Calculated properties

RbAsTe₂ (space group P4/mbm)
functional: PET-MAD-S 1.6 (machine-learned potential)
formation enthalpy: -0.34 eV per atom

GeBiSbTe₄ (space group R3̄m), +2% axial strain along [11̄00] at fixed cross-section
functional: HSE03
calculated E_g^dir: 0.588 eV
measured: unstrained GeBiSbTe4 (trigonal, R-3m): band gap = 0.2 eV